Computed values

PBEsol (partly with r2SCAN force constants) + T-matrix and Boltzmann transport gives Ta on Ga's site in zinc-blende GaAs (space group F-43m) (charge +2, no free-carrier scattering, 1e20 defects/cm³) (remark: the same calculation in r2SCAN missed its lab check on dopants that give free carriers; the defect's scattering is probably a little low; from a small supercell, whose images affect the defect strongly) a lattice thermal conductivity at 200 K of 23.2 W/(m K), a lattice thermal conductivity at 400 K of 13.8 W/(m K) and a lattice thermal conductivity at 600 K of 9.91 W/(m K).